Cs2TlSrBr5 in I4/mcm by r2SCAN => volume per atom 41 Å^3/atom
TiFeF$_{7}$ in Imma, no. 74 by r2SCAN+U => net magnetic moment μ 0.0 μB/atom
sodium cobalt selenide (Na2CoSe2) in #72 by r2SCAN => volume per atom 23 Å^3/atom
Co$_{5}$Mn$_{2}$Sb in P4/mmm, no. 123 by r2SCAN => maximum atomic magnetic moment μ$_{max}$ 3.60 μB, magnetisation μ$_{0M}$ 1.80 T, abs(P(E$_{F}$)) 4 %, energy of the lowest non-ferromagnetic order relative to the ferromagnetic state 155 meV per magnetic atom
Al$_{2}$CoLi in P4$_{2}$/mnm, no. 136 by PBE => net magnetic moment μ 0.0 μB/atom
KSbS$_{2}$ in C2/c, no. 15 by r2SCAN => volume per atom 30 Å^3/atom
Ga$_{3}$ZnMg$_{2}$Lu$_{3}$ in Amm2, no. 38 by r2SCAN => elastic shear modulus 60.8 GPa, modulus of elasticity in tension 143 GPa
Ni$_{3}$Sc$_{2}$Ge in P6$_{3}$/mmc, no. 194 by r2SCAN => E$_{f}$ -0.7 eV per atom
VRbCl$_{6}$ in F-43m, no. 216 by PBE => volume per atom 33 Å^3/atom
Al$_{2}$MnO$_{4}$ spinel in Fd-3m, no. 227 by r2SCAN+U+rVV10 => ρ 4.18 g/cm3, ΔE vs. competing phases -27 meV/atom [measured: density = 4.03 g/cm³ (galaxite, given as specific gravity)]
SnAg$_{2}$BaTe$_{4}$ in I222, no. 23 by r2SCAN => ρ 5.84 g/cm3, ΔE vs. competing phases 8 meV/atom, cohesive energy (E$_{coh}$) 3.16 eV per atom
cubic KClO4 in F-43m by r2SCAN => E$_{f}$ -0.7 eV per atom [measured: KClO4 (Pnma): formation enthalpy = -435.5 kJ/mol (298 K)]